First-principles data

Compound & Space group & Case & Functional & Average screening contribution to the As 3d5/2 shift [eV] \\
\hline
triclinic As4 O9 Sm2 & P1̄, #2 & element: As & r2SCAN & 1.69 \\